ordered Zr0.8Ti0.2C (space group C2/m, no. 12), sodium at the zirconium position (Na_Zr) (site 1 of 2), sublattice concentration 1/12 by HSE12s -> density of states within about 0.4 eV of the Fermi level 0.262 states/eV per atom
CeNiB4 (space group I4/mmm) by rVV10 -> density of states within about 0.4 eV of the Fermi level 0.995 states/eV per atom
Co19 Fe2 Pd9 (space group P-62m, no. 189), intermediate defect pair by r2SCAN -> density of states within about 0.4 eV of the Fermi level 0.836 states/eV per atom, spin polarisation near the Fermi level -68.00 %, net spin moment of the cell 44.17 μB, largest spin moment on one atom 3.229 μB, interaction energy of the pair (negative for attraction) -0.009 eV
CoPdZnO4 (space group Imma), Cd substituting for Zn, 1 in 4 by PBEsol -> density of states within about 0.4 eV of the Fermi level 0.343 states/eV per atom, spin polarisation near the Fermi level -16.70 %, net spin moment of the cell 0.218 μB, largest spin moment on one atom 0.311 μB